Calculated properties

When Ni substituting for Pt in CoPtGe4 (space group R-3m) (1 in 4) is calculated with HSE (remark: doubtful: it includes the strain energy of another functional's geometry), the ΔE_sub is 0.70 eV. We ran r²SCAN on Co substituting for Ag in NaAgO (space group Cmme) (1 in 8) and found that its ΔE_sub is -0.28 eV. When substitutional Ni on the Au site (Ni_Au) in Cs5AuAs2 (space group R-3m, no. 166) (1 out of 4) is calculated with GGA-PBEsol, the ΔE_sub is 1.44 eV. When Ni substituting for Ta (site 2 of 2) in 6R-TaS2 (space group R3m) (1 in 8) is calculated with r2SCAN+D3(BJ), the ΔE_sub is 3.40 eV. We ran GGA-PBEsol on substitutional Co on the Ni site (Co_Ni) (site 2 of 3) in Ni8In2Bi (space group P4/mmm, no. 123) (1 out of 32) and found that its ΔE_sub is 0.56 eV. When substitutional F on the O site (F_O) (3-fold site) in MgRh2BiO6 (space group R3, no. 146) (1 out of 24) is calculated with HSE (remark: doubtful: the cells may differ in a second way, such as a distortion that only some of them made, so their differences needn't come from the stated change), the ΔE_sub is -1.44 eV. We ran GGA-PBEsol on substitutional Sn on the Ga site (Sn_Ga) (site 1 of 4) in In2Ga4As5Sb (space group Pm, no. 6) (1 out of 8) (remark: doubtful) and found that its ΔE_sub is 0.69 eV. We ran r2SCAN+SOC on substitutional Hf on the Y site (Hf_Y) in LaYRu2Zn (space group Cm, no. 8) (1 out of 6) (remark: doubtful: it includes the strain energy of another functional's geometry) and found that its ΔE_sub is 0.23 eV. We ran MS-PBEl on substitutional Pd on the Pt site (Pd_Pt) (14-fold site) in Pt3Ni4Ge4 (space group P3m1, no. 156) (1 out of 9) (remark: doubtful: it includes the strain energy of another functional's geometry) and found that its ΔE_sub is -0.12 eV. We ran HSE on substitutional Cd on the Zn site (Cd_Zn) (4-fold site) in Y2AgZn3Ga4 (space group P-4m2, no. 115) (1 out of 12) and found that its ΔE_sub is 0.26 eV. When substitutional W on the Ti site (W_Ti) in MAX-phase Ti2GaC (1 out of 16) is calculated with r2SCAN+SOC, the ΔE_sub is 0.99 eV. We ran vdW-DF-C09 on substitutional Ta on the vanadium site (Ta_V) in 2H-vanadium disulfide (1 out of 8) (remark: doubtful: it includes the strain energy of another functional's geometry) and found that its ΔE_sub is -0.38 eV.